DFT results

We ran r2SCAN on vacancy-mediated migration of Ga in Ta (Im-3m, No. 229) (Ta-site substitutional–vacancy pair, vacancy also on the Ta site) (remark: this method missed its lab check on differences between solutes) and found that its Q with thermal equilibrium vacancies is 3.67 eV and its activation energy of diffusion at a fixed vacancy concentration is 0.50 eV.